DFT results

1. bare Rh(111), ordered monolayer of the carboxylic acid C12H25NO2 (R-COOH → RCOO* + ½ H2, R = 11-aminoundecyl), 4.6 molecules per nm², 2 per cell: optB88-vdW on rev-vdW-DF2 geometries (remark: not checked against measurements) monolayer formation energy per molecule from the uncoated substrate and the vapor (negative values favorable) -2.28 eV